We ran r2SCAN+rVV10 on monoclinic CaAsP (Pm) (remark: doubtful: it includes the strain energy of another functional's geometry) and found that its mixing enthalpy with respect to P21/m CaAs₂ and P21/m CaP₂ is 25.5 meV/atom.